Calculated properties

W2Se3S, sheet, +2% biaxial strain in its plane by PW91 (remark: doubtful) → hole effective mass (harmonic mean over directions) 0.411 mₑ
β-GaS in P63/mmc, started as P63/mmc by r2SCAN+D3(BJ) → theoretical Eg (direct) 2.171 eV [expt.: smallest direct gap 3.05 eV (hexagonal)]